Simulation summary

Q: What does HSE give for a Ga dangling bond (backed by two As and one O) near the interface of Al2O3 on cation-terminated In0.5Ga0.5As(001) (0.5 Å into the In0.5Ga0.5As from interface 2, the lower cation-terminated (001) face of In0.5Ga0.5As against Al2O3, total charge 0, reaction: Ga-F + H2O → Ga-OH + HF) (remark: one path at one site in one model; an end point may not be fully relaxed; more than one step, with one saddle converged; not checked against measurements)?
A: The energy of the transition state with respect to a lone neutral passivated site and a free H₂O molecule is 0.89 eV.

Task: estimate the r²SCAN result for DB_As (back bonds to 2 Ga + 1 Al) near the Al₂O₃/GaAs interface on the As-terminated (001) face of GaAs (1.0 Å into the GaAs from interface 2, the lower As-terminated (001) face of GaAs against Al2O3, total charge 0, reaction: As-H + H2O → As-OH + H2) (remark: one path at one site in one model; more than one step, with one saddle converged; not checked against measurements).
Answer: energy of the transition state with respect to a lone neutral passivated site and a free H₂O molecule 2.58 eV

Task: estimate the r2SCAN+rVV10 result for a N3≡Ga• dangling bond near the SiO₂/Al₀.₂₅Ga₀.₇₅N polar-face interfaces (0.6 Å into the Al0.25Ga0.75N from interface 1, the metal face, (0001), of Al0.25Ga0.75N against SiO2, total charge 0, reaction: among the atoms of Ga-Cl + H2O, a step that breaks Al-Cl and forms Al-O) (remark: one path at one site in one model; a more direct path may be much lower; may include a change elsewhere in the stack; not checked against measurements).
Answer: energy of the transition state with respect to a lone neutral passivated site and a free H₂O molecule 0.11 eV